At the DFT-PBE level, AlGaLi<sub>2</sub>O<sub>4</sub> in P2/m shows a volume of 8.7 Å³ per atom. According to DFT-r2SCAN, Ca<sub>2</sub>B<sub>3</sub>H<sub>12</sub>Cl in C222<sub>1</sub> has a formation energy of -0.58 eV per atom. According to r2SCAN+rVV10, TlCo3TeO8 in R-3m has a density of 5.59 g/cm³, an energy above competing phases of 81 meV/atom and a cohesive energy of 4.46 eV/atom. According to PBE0, KMg(CO<sub>3</sub>)(HCO<sub>3</sub>)·H<sub>2</sub>O in P1 has a volume of 10.4 Å³ per atom. According to DFT-r2SCAN, KCrO2 in R-3m has a density of 4.28 g/cm³ and a cohesive energy of 4.65 eV/atom. At the DFT-HSE06 level, CdPb<sub>2</sub>O<sub>2</sub>Cl<sub>2</sub> in C2/m shows a net magnetic moment of 0.00 μB per atom. At the DFT-PBEsol level, MgLiAs in F-43m shows a formation energy of -0.74 eV per atom. At the r2SCAN+rVV10 level, Li3BaCuSe3 in Pmm2 shows a net magnetic moment of 0.00 μB per atom. According to r2SCAN+rVV10, Na2SrSe2 in P-3m1 (gap: G0W0, wavelength: 589, thickness: 500) has a calculated Kane energy of the transition across the least direct gap of 9.37 eV. At the DFT-r2SCAN level, rhombohedral TiF<sub>3</sub> shows a largest atomic moment of 0.72 μB and a magnetisation of 0.20 T. At the r2SCAN+rVV10 level, AuPtLa in P-62m shows a shear modulus of 29 GPa and a Young's modulus of 80 GPa. According to DFT-r2SCAN, Co<sub>3</sub>Pt<sub>2</sub>O<sub>10</sub>H<sub>4</sub> in P-1 has a density of 6.83 g/cm³, an energy above competing phases of 62 meV/atom and a cohesive energy of 4.32 eV/atom.